According to DFT-HSE06, Zn4C4PN7 (space group P1) has a calculated E<sub>gap</sub> of 3.75 eV.
According to r²SCAN+SOC, the (110) facet of Pt-Cu-Al compound PtCuAl (space group F-43m, No. 216) (10.2 Å slab) has a calculated E<sub>gap</sub> of 0.00 eV.
At the PBEsol+DMFT level, the (10-10) facet of yttrium manganese aluminum germanide Y<sub>3</sub>MnAl<sub>3</sub>Ge<sub>2</sub> (space group P-62m, No. 189) (6.0 Å slab) (remark: not the ground state) shows a calculated E<sub>gap</sub> of 0.00 eV.
According to DFT-r2SCAN, a (110)-cut slab of Zr-Au compound ZrAu<sub>2</sub> (roughly 10 Å in thickness, outermost Au sites occupied by Cd) has a calculated E<sub>gap</sub> of 0.00 eV.